Computed values

We ran optB88-vdW on WMoIr2Ni4 [Amm2] and found that its electronic DOS in a window of about ±0.2 eV centered on the Fermi energy is 0.836 states/eV per atom.